At the DFT (r2SCAN) level, La₂O₃ in P3̄m1, no. 164 (A-type structure, in tension along [0001], other stresses relaxed) shows a transverse strain (perpendicular to the load and to [2-1-10], at 1% tensile strain) of -0.2 %, a transverse strain (perpendicular to the load and to [2-1-10], at 2.5% tensile strain) of -0.6 %, a transverse strain (perpendicular to the load and to [2-1-10], at 5% tensile strain) of -1.2 %, a transverse strain (perpendicular to the load and to [2-1-10], at 7.5% tensile strain) of -1.7 %, a transverse strain (perpendicular to the load and to [2-1-10], at 10% tensile strain) of -2.2 % and a transverse strain (perpendicular to the load and to [2-1-10], at 12.5% tensile strain) of -2.6 %.

According to DFT (r2SCAN), Mo in Im-3m (in tension along [221], other stresses relaxed) has a transverse strain (perpendicular to the load and to [1-10], at 1% tensile strain) of -0.2 %, a transverse strain (perpendicular to the load and to [1-10], at 2.5% tensile strain) of -0.6 %, a transverse strain (perpendicular to the load and to [1-10], at 5% tensile strain) of -1.2 %, a transverse strain (perpendicular to the load and to [1-10], at 7.5% tensile strain) of -1.9 %, a transverse strain (perpendicular to the load and to [1-10], at 10% tensile strain) of -2.6 % and a transverse strain (perpendicular to the load and to [1-10], at 12.5% tensile strain) of -3.4 %.

At the r2SCAN+rVV10 level, MoS₂ in P6₃/mmc, no. 194 (polytype 2H, tensile axis [21̄1̄0], other σij = 0) shows a transverse strain (perpendicular to the load and to [0001], at 1% tensile strain) of -0.3 %, a transverse strain (perpendicular to the load and to [0001], at 2.5% tensile strain) of -0.7 %, a transverse strain (perpendicular to the load and to [0001], at 5% tensile strain) of -1.4 %, a transverse strain (perpendicular to the load and to [0001], at 7.5% tensile strain) of -2.1 %, a transverse strain (perpendicular to the load and to [0001], at 10% tensile strain) of -3.0 % and a transverse strain (perpendicular to the load and to [0001], at 12.5% tensile strain) of -4.0 %.

At the DFT (r2SCAN) level, TaN in P-6m2 (WC-type structure, in tension along [10-10], other stresses relaxed) shows a transverse strain (perpendicular to the load and to [-12-10], at 15% tensile strain) of -1.4 %, a transverse strain (perpendicular to the load and to [-12-10], at 17.5% tensile strain) of -1.4 %, a transverse strain (perpendicular to the load and to [-12-10], at 20% tensile strain) of -1.1 % and a transverse strain (perpendicular to the load and to [-12-10], at 22.5% tensile strain) of -0.9 %.

At the DFT (r2SCAN) level, Al in Fm3̄m, no. 225 (stretched along [100], otherwise unconstrained) shows a transverse strain (perpendicular to the load and to [010], at 1% tensile strain) of -0.3 %, a transverse strain (perpendicular to the load and to [010], at 2.5% tensile strain) of -0.7 %, a transverse strain (perpendicular to the load and to [010], at 5% tensile strain) of -1.4 %, a transverse strain (perpendicular to the load and to [010], at 7.5% tensile strain) of -1.9 %, a transverse strain (perpendicular to the load and to [010], at 10% tensile strain) of -2.3 % and a transverse strain (perpendicular to the load and to [010], at 12.5% tensile strain) of -2.7 %.

According to DFT-PBEsol, Co in P6₃/mmc, no. 194 (uniaxial tension along [21̄1̄0] superimposed on a constant hydrostatic tensile stress of 2 GPa, other stress components relaxed, stress and strain relative to the hydrostatic state) has a transverse strain (along [0001], at 10% tensile strain) of -2.0 %.

At the DFT (r2SCAN) level, SiC in F4̄3m, no. 216 (stretched along [100], otherwise unconstrained) shows a transverse strain (along [010], at 1% tensile strain) of -0.2 %, a transverse strain (along [010], at 2.5% tensile strain) of -0.6 %, a transverse strain (along [010], at 5% tensile strain) of -1.0 %, a transverse strain (along [010], at 7.5% tensile strain) of -1.4 %, a transverse strain (along [010], at 10% tensile strain) of -1.7 % and a transverse strain (along [010], at 12.5% tensile strain) of -2.0 %.

According to DFT (r2SCAN), SiO₂ in P3₁21, no. 152 (α-quartz structure, uniaxial tension along [101̄1̄], all other stress components relaxed) (remark: the indices depend on the axes' setting, which may be turned 180° about c from the usual one; past the peak, where the crystal may have given way) has a transverse strain (along [-12-10], at 5% tensile strain) of 1.8 %.

At the DFT (r2SCAN) level, InP in F4̄3m, no. 216 (stretched along [111] with all other stress components relaxed to a constant 8 GPa hydrostatic pressure, stress and strain in excess of their hydrostatic values) shows a transverse strain (perpendicular to the load and to [1-10], at 15% tensile strain) of -3.6 %, a transverse strain (perpendicular to the load and to [1-10], at 17.5% tensile strain) of -3.9 %, a transverse strain (perpendicular to the load and to [1-10], at 20% tensile strain) of -4.3 %, a transverse strain (perpendicular to the load and to [1-10], at 22.5% tensile strain) of -4.6 %, a transverse strain (perpendicular to the load and to [1-10], at 23.8% tensile strain) of -4.6 % and a transverse strain (perpendicular to the load and to [1-10], at 25% tensile strain) of -4.7 %.

At the DFT (r2SCAN) level, LiTaO₃ in R3c, no. 161 (LiNbO₃ structure, under uniaxial tensile stress along [0001]) (remark: past the first instability in r2SCAN) shows a transverse strain (perpendicular to the load and to [2-1-10], at 15% tensile strain) of -2.9 %, a transverse strain (perpendicular to the load and to [2-1-10], at 17.5% tensile strain) of -3.2 %, a transverse strain (perpendicular to the load and to [2-1-10], at 20% tensile strain) of -3.2 %, a transverse strain (perpendicular to the load and to [2-1-10], at 22.5% tensile strain) of -3.1 %, a transverse strain (perpendicular to the load and to [2-1-10], at 25% tensile strain) of -3.0 % and a transverse strain (perpendicular to the load and to [2-1-10], at 27.5% tensile strain) of -2.8 %.

At the DFT (r2SCAN) level, TiN in Fm3̄m, no. 225 (compressive loading in the [110] direction, uniaxial stress state) shows a transverse strain (along [001], at 0.8% compressive strain) of 0.1 %, a transverse strain (along [001], at 2% compressive strain) of 0.3 %, a transverse strain (along [001], at 4% compressive strain) of 0.5 %, a transverse strain (along [001], at 6% compressive strain) of 0.7 %, a transverse strain (along [001], at 8% compressive strain) of 0.9 % and a transverse strain (along [001], at 10% compressive strain) of 1.0 %.

At the DFT (r2SCAN) level, GaAs in F4̄3m, no. 216 (stretched along [100], otherwise unconstrained) shows a transverse strain (along [010], at 15% tensile strain) of -3.2 %, a transverse strain (along [010], at 17.5% tensile strain) of -3.5 %, a transverse strain (along [010], at 20% tensile strain) of -3.7 %, a transverse strain (along [010], at 22.5% tensile strain) of -4.0 %, a transverse strain (along [010], at 25% tensile strain) of -4.2 % and a transverse strain (along [010], at 27.5% tensile strain) of -4.6 %.

At the DFT (r2SCAN) level, an ordered substitutional alloy with Sn occupying 1/8 of the Ge sites in Ge in Fd3̄m, no. 227 (Ge₇Sn (P4̄3m), uncharged cell, stretched in the [111] direction with all other strains free to relax) shows a transverse strain (along [1-10], at 1% tensile strain) of -0.2 %, a transverse strain (along [1-10], at 2.5% tensile strain) of -0.4 %, a transverse strain (along [1-10], at 5% tensile strain) of -0.7 %, a transverse strain (along [1-10], at 7.5% tensile strain) of -0.9 %, a transverse strain (along [1-10], at 10% tensile strain) of -1.1 % and a transverse strain (along [1-10], at 12.5% tensile strain) of -1.3 %.

At the DFT (r2SCAN) level, TaAl₃ in I4/mmm, no. 139 (D022 structure, in tension along [110], other stresses relaxed) shows a transverse strain (perpendicular to the load and to [001], at 1% tensile strain) of -0.1 %, a transverse strain (perpendicular to the load and to [001], at 2.5% tensile strain) of -0.2 %, a transverse strain (perpendicular to the load and to [001], at 5% tensile strain) of -0.4 %, a transverse strain (perpendicular to the load and to [001], at 7.5% tensile strain) of -0.5 %, a transverse strain (perpendicular to the load and to [001], at 10% tensile strain) of -0.8 % and a transverse strain (perpendicular to the load and to [001], at 12.5% tensile strain) of -0.9 %.

According to DFT (r2SCAN), Si in Fd3̄m, no. 227 (stretched along [221], otherwise unconstrained) has a transverse strain (along [1-10], at 1% tensile strain) of -0.1 %, a transverse strain (along [1-10], at 2.5% tensile strain) of -0.2 %, a transverse strain (along [1-10], at 5% tensile strain) of -0.4 %, a transverse strain (along [1-10], at 7.5% tensile strain) of -0.6 %, a transverse strain (along [1-10], at 10% tensile strain) of -0.7 % and a transverse strain (along [1-10], at 12.5% tensile strain) of -0.8 %.

According to DFT (r2SCAN), TiSi2 in Fddd (C54 structure, axes b < a < c, in compression along [010], other stresses relaxed) has a transverse strain (along [100], at 12% compressive strain) of 2.5 %.